compound, symmetry, method, volume [Å³ per atom]
TlPb5Cl11, C2/m, r2SCAN+rVV10, 29.1
Tl2MgNiF6, Fm-3m, r2SCAN+U, 13.6
Tl3Ce2NdS6, C2/m, r2SCAN+rVV10, 28.0
Ba2Ag3Au, Fmmm, r²SCAN, 29.3
SrMg2InSn, I4mm, r²SCAN, 27.9
Au8Zn3Ga2, Cmmm, r²SCAN, 17.8
YSc3Zn4, P4/mmm, r²SCAN, 19.5
Bi3IrS6, P21/m, r2SCAN+rVV10, 23.9
Y3SbSe, Pnma, r2SCAN+rVV10, 26.6
BaMg2Ag4, I4/mmm, r²SCAN, 22.4
Ba2CuMgMo2F14, C2/c, r2SCAN+U, 13.8
FeH3, Pm-3m, r²SCAN, 4.7
Hf2MnPd, P4/mmm, r²SCAN, 16.8
C12H11IN2S, Cc, r2SCAN+rVV10, 11.2
Zr3Pd7, C2/m, r²SCAN, 16.6
RbBa4F10, I4/mmm, r²SCAN, 20.5